Simulation summary

1. near-interface C dangling bond backed by three Si, SiO₂ on the polar faces of 4H-SiC, model 3, 0.9 Å into the 4H-SiC from interface 2, the C face, (000-1), of 4H-SiC against SiO2: TASK (remark: one site in one model; one charge is only metastable; the same calculation in HSE06 failed its lab check) +1/0 trap level above the valence band edge of 4H-SiC -0.33 eV